DFT results

hafnium titanate (HfTiO<sub>4</sub>) in #11, (010) surface, thickness t = 3.6 Å | PBE | ionization energy 7.8 eV
Sc<sub>3</sub>Al<sub>2</sub>InN<sub>6</sub> in #25 | PBEsol | incompressibility 215 GPa
ZrTi<sub>2</sub>N<sub>3</sub>(110) slab in #139, thickness t = 8.8 Å | RPBE (remark: doubtful: it includes the strain energy of another functional's geometry) | surface energy σ 1.0 J/m^2
Fe2CoO3 in I4/mmm | PET-OMat-S (machine-learned potential) (remark: without LO-TO splitting) | top zone-centre optical mode 489 cm⁻¹
Li<sub>2</sub>InAlSe<sub>4</sub> in #82, Hg-for-Al substitution, on 1 of 4 sublattice sites | PBE+D3(BJ) (remark: doubtful: it includes the strain energy of another functional's geometry) | energy of substitution 2.9 eV
YLuCl<sub>6</sub> in #5, two-dimensional structure, 1 ML | PBE+D3(BJ) | ionization energy 8.3 eV
Sc<sub>3</sub>In<sub>2</sub>GaN<sub>6</sub>(010) slab in #12, thickness t = 9.6 Å | r2SCAN | E<sub>vac</sub> − E<sub>CBM</sub> 3.3 eV
orthorhombic CaCl2 in Pnnm, (010) surface, 6.5 Å film | PBEsol (remark: doubtful: it includes the strain energy of another functional's geometry) | surface energy σ 0.3 J/m^2
Hf<sub>2</sub>TiC<sub>3</sub> in #139 | SevenNet-0 (machine-learned potential) | VRH shear modulus G 151.1 GPa | VRH Young's modulus 380.1 GPa | second-order elastic constant C<sub>11</sub> 455.6 GPa | second-order elastic constant C<sub>12</sub> 213.4 GPa | second-order elastic constant C<sub>13</sub> 119.8 GPa | second-order elastic constant C<sub>33</sub> 541.4 GPa
Mg<sub>4</sub>Zn<sub>3</sub>HgSe<sub>2</sub>Te<sub>6</sub> in #8 | PBEsol+D3(BJ) (remark: doubtful: it includes the strain energy of another functional's geometry) | formation energy referenced to the Pmm2 phases of Mg<sub>2</sub>Hg<sub>2</sub>SeTe<sub>3</sub> and Mg<sub>2</sub>Zn<sub>2</sub>SeTe<sub>3</sub> 0.115 meV per atom
CdZnSSe in P3m1, (11-20) surface, 6.2 Å film | revPBE | ionization energy 5.9 eV
RuPt<sub>2</sub>Al<sub>3</sub> in #10 | PBEsol | D(E) averaged from about 0.4 eV below to about 0.4 eV above E<sub>F</sub> 0.314 states/eV per atom
CdPbSTe(11-20) slab in #160, thickness t = 8.4 Å | LDA | E<sub>vac</sub> − E<sub>CBM</sub> 4.0 eV
La<sub>2</sub>Sb in #139, Pb-for-Sb substitution, on 1 of 10 sublattice sites | MACE-MPA-0 (machine-learned potential) | energy of substitution 1.3 eV
Ge<sub>2</sub>Si<sub>3</sub> in #160, As-for-Si substitution (site 5 of 6), on 1 of 24 sublattice sites | PBE | energy of substitution 0.4 eV
WMo<sub>3</sub>(010) slab in #71, thickness t = 8.9 Å | PBE | workfunction 4.3 eV
tin(II) fluoride (SnF<sub>2</sub>) in #92, (001) surface, thickness t = 15.0 Å | PBE0@PBE | ionization energy 6.9 eV
chalcopyrite silver aluminum disulfide(110) slab, thickness t = 9.9 Å | r2SCAN (remark: doubtful: it includes the strain energy of another functional's geometry) | surface energy σ 0.6 J/m^2
ilmenite-type manganese metagermanate, neutral interstitial H, 40-atom supercell | PBE | computed max. energy gap near E<sub>F</sub> 0.338 eV | computed occupied-unoccupied gap 0.000 eV
Fe<sub>3</sub>PtNi<sub>2</sub>(100) slab in #65, thickness t = 3.7 Å | PBE | net spin moment 1.8 μB/atom
InAl<sub>3</sub>(0001) slab in #194, thickness t = 12.8 Å | AM05 (remark: doubtful: it includes the strain energy of another functional's geometry) | surface energy σ 0.6 J/m^2
GeAlAsSe in #123 | PBE | enthalpy of formation -0.2 eV per atom
wurtzite MgO in P63mc, (11-20) surface, 9.9 Å film | MACE-MPA-0+D3(BJ) (machine-learned potential) | surface energy σ 1.7 J/m^2 [expt.: MgO (Fm-3m): mean surface energy = 1 J/m² (298 K)]
FeNiB<sub>2</sub>(010) slab in #31, thickness t = 15.3 Å | r2SCAN | D(E) averaged from about 0.2 eV below to about 0.2 eV above E<sub>F</sub> 0.488 states/eV per atom